First-principles data

P transport along the (11$\bar{2}$2)/[1$\bar{1}$00] symmetric tilt grain boundary in hexagonal close-packed Ru
functional: PBEsol
remark: the same calculation in r2SCAN missed its lab check
energy of the substitutional P above the most stable state of P there: 0.00 eV
energy of the pair of substitutional P and a vacancy on Ru sites above the most stable state of P there: 1.87 eV
energy of the P interstitial or interstitialcy above the most stable state of P there: 0.58 eV